Simulation summary

* Cs18Ti4O17 [P-1, No. 2], O self-interstitial (O_i): MS2 difference in total cell magnetic moment (with minus without one interstitial O atom) 0.00 μB
* Zr2Ga [P63/mmc, No. 194], O in an interstitial position (O_i): DFT-r2SCAN difference in total cell magnetic moment (with minus without one interstitial O atom) 0.00 μB
* Zr2Pb [Pnma], interstitial O: DFT-r2SCAN difference in total cell magnetic moment (with minus without one interstitial O atom) 1.18 μB
* NbGa2 [Cmmm, No. 65], O in an interstitial position (O_i): DFT-r2SCAN difference in total cell magnetic moment (with minus without one interstitial O atom) 0.00 μB